Formula & Symmetry & Case & Method & Volume [Å³ per atom] \\
\hline
In$_{6}$P$_{3}$AsSb$_{2}$ & P3m1 & -1% uniaxial strain along [1-100] & SG4 & 28.6 \\